PBEsol predicts that a neutral vacancy on the tin sublattice in Hf5C3Sn2 [C2/m] (30-atom cell, from the pure elements) has a defect formation energy of 2.82 eV. r²SCAN+rVV10 gives neutral interstitial calcium in Ca6AgGa5 [Cmmm] (36-atom cell, from the pure elements) (remark: doubtful) a defect formation energy of 2.08 eV. HSE06+D3(BJ) predicts that neutral antisite sulfur on the germanium sublattice in Sn2GeS3Se3 [P3m1] (36-atom cell, from the pure elements) (remark: doubtful: it includes the strain energy of another functional's geometry) has a defect formation energy of 1.97 eV. optB88-vdW predicts that neutral interstitial boron in SnBiSe [P3m1] (24-atom cell, from the pure elements) (remark: doubtful: it includes the strain energy of another functional's geometry) has a defect formation energy of 2.81 eV. r2SCAN predicts that a neutral vacancy on the sulfur sublattice (site 4 of 5) in KCr3S5 [C2/m] (36-atom cell, from the pure elements) (remark: not the ground state) has a defect formation energy of 3.11 eV. PBEsol predicts that neutral antisite aluminum on the titanium sublattice in D019 Ti3Al (24-atom cell, Al-rich) has a defect formation energy of -0.57 eV. LDA gives neutral interstitial hydrogen in Ti2Te [I4/mmm] (27-atom cell, Ti-rich) (remark: doubtful: it includes the strain energy of another functional's geometry) a defect formation energy of -0.69 eV. HSE06 predicts that a neutral vacancy on the strontium sublattice (9-fold site) in Sr3InO [Pmma] (30-atom cell, from the pure elements) (remark: doubtful: it includes the strain energy of another functional's geometry) has a defect formation energy of 2.17 eV. HSE06 predicts that a neutral Zn vacancy in CaZnIn [P31m] (27-atom cell, from the pure elements) (remark: doubtful: it includes the strain energy of another functional's geometry) has a defect formation energy of 1.07 eV. PBEsol predicts that neutral interstitial strontium in Sr2PdCu4Sb3 [P-4m2] (30-atom cell, from the pure elements) has a defect formation energy of 2.99 eV. SevenNet-l3i5 (machine-learned potential) predicts that neutral antisite rubidium on the sodium sublattice in RbNaCuP [P2_1/m] (32-atom cell, from the pure elements) (remark: doubtful: it relaxed to a cell whose proportions differ from the given one's by over 8%) has a defect formation energy of 0.27 eV. r2SCAN gives a neutral vacancy on the arsenic sublattice (site 2 of 5) in Ga3Al3As5Sb [Pm] (24-atom cell, from the pure elements) a defect formation energy of 3.51 eV. PBEsol+D3(BJ) gives a neutral vacancy on the oxygen sublattice in InSb2O4Br [P4/mmm] (32-atom cell, from the pure elements) (remark: doubtful: it includes the strain energy of another functional's geometry) a defect formation energy of 3.96 eV. HSE06+D3(BJ) gives neutral antisite vanadium on the tungsten sublattice (next to 4 S and 2 Se) in W3VS7Se [Pm] (24-atom cell, from the pure elements) (remark: doubtful: it includes the strain energy of another functional's geometry) a defect formation energy of 0.08 eV. r2SCAN gives neutral antisite strontium on the platinum sublattice (4-fold site) in Sr2Pt3AuAs4 [P-4m2] (40-atom cell, from the pure elements) a defect formation energy of -0.48 eV. SevenNet-l3i5 (machine-learned potential) gives a neutral vacancy on the antimony sublattice (site 2 of 2) in AgAu2InSb2 [P-4m2] (24-atom cell, from the pure elements) a defect formation energy of 0.68 eV.